Computed values

bare Cu(111), reaction [C6H6N]* + AlHMe2 → Me* + [C6H6N]AlHMe (AlHMe2 = hydridodimethylaluminium) at a full inhibitor layer of aniline (bound by aniline → C6H6N* + ½ H2; 5.4 per nm²), 1.48 nm² cell, gas at 10 Pa | transition-state theory on rev-vdW-DF2//r2SCAN+rVV10 (remark: not checked against measurements; a lower path may exist; an inhibitor lifts off the surface, over an unknown barrier; from a constrained structure, not a true saddle; includes a rearrangement of the surface; its electronic state is in doubt; the final products' energy is unknown; the top may be a constrained point on the way into the layer; with estimated vibrations) | log10 of the net rate per site in s⁻¹, ignoring competing reactions (150 °C) -38.1 | log10 of the net rate per site in s⁻¹, ignoring competing reactions (250 °C) -30.6 | log10 of the net rate per site in s⁻¹, ignoring competing reactions (350 °C) -25.5